Simulation summary

Ga4SeSi2Te (space group I-4, No. 82), under 1 GPa pressure by hybrid DFT (HSE06) => calculated band gap 1.31 eV